First-principles data

compound, space group, system, functional, remark, result
Ca2Sb2O2Se3, C2/m, electrons, HSE06+SOC, -, maximum power factor per unit relaxation time (PF/τ) for Seebeck magnitudes ≥ 100 μV/K at 300 K 9.1 ×10¹⁰ W/(m K² s); maximum power factor per unit relaxation time (PF/τ) for Seebeck magnitudes ≥ 100 μV/K at 600 K 53 ×10¹⁰ W/(m K² s)
SrZn2P2, P-3m1, hole transport, r2SCAN+SOC, "The undoped crystal's own electrons and holes change the coefficient by 10 μV/K or more up to 10¹⁸ per cm³ at 900 K, and the second set's often at heavier doping and lower temperature too. Those values hang on the gap, and on giving electrons and holes the same relaxation time. r2SCAN usually makes a gap too narrow. HSE06 gives these bands a gap of 1.45 eV", Seebeck coefficient at 900 K and a carrier concentration of 1e+18 cm⁻³ 589 μV/K; Seebeck coefficient at 900 K and a carrier concentration of 1e+19 cm⁻³ 428 μV/K; Seebeck coefficient at 900 K and a carrier concentration of 1e+20 cm⁻³ 240 μV/K; Seebeck coefficient at 900 K and a carrier concentration of 1e+21 cm⁻³ 96 μV/K